First-principles data

gallium(III) phosphide in P63mc, embedded four-layer slab with cubic stacking on (0001), both boundaries taken together, periodic images 57 Å apart; HSE06 on r²SCAN geometries (remark: not checked against measurements); computed bandgap of the fault-free crystal 2.179 eV
MnP-type ZrTe in Pnma, r2SCAN structure, axes b < c < a; DFT (PBEsol); Sharvin conductance per unit area through the (001) plane 0.181 ×10¹⁵ S/m²; Sharvin conductance per unit area through the (100) plane 0.189 ×10¹⁵ S/m²; Sharvin conductance per unit area through the (010) plane 0.229 ×10¹⁵ S/m²; Sharvin conductance per unit area through the (110) plane 0.229 ×10¹⁵ S/m²; Sharvin conductance per unit area through the (101) plane 0.185 ×10¹⁵ S/m²; Sharvin conductance per unit area through the (011) plane 0.222 ×10¹⁵ S/m²
amorphous In-Ga-Zn oxide (In:Ga:Zn = 2:1:2), In atom (neighbours O at 2.07, 2.14, 2.15, 2.16 and 2.22 Å; nearest metal Ga at 2.93 Å; 5.01 Å from the defect) at an O vacancy (charge +1; the missing O was bonded to 3 In and 1 Zn; nearest metals In at 2.0 Å, Zn at 2.1 Å, In at 2.2 Å, In at 2.6 Å and Zn at 3.6 Å); HSE06 on r²SCAN geometries (remark: a learned potential made the glass; this form is never the stable one in HSE06); s-projected atomic spin population (PAW sphere) 0.002 electrons; p-orbital spin population in the atom's PAW sphere 0.000 electrons; d component of the site-projected spin magnetisation (PAW sphere) 0.000 electrons
the reactant complex of the gas-phase ligand exchange Mo(CH2CHCH2)Cp(CO)2 + Zn(C2H5)2 → Mo(C2H5)Cp(CO)2 + Zn(CH2CHCH2)(C2H5), singlet; PBE0-D3(BJ)//ωB97X-D3(BJ) (remark: not checked against measurements); H_rel (298 K, separated reactants as zero) 25.7 kJ mol⁻¹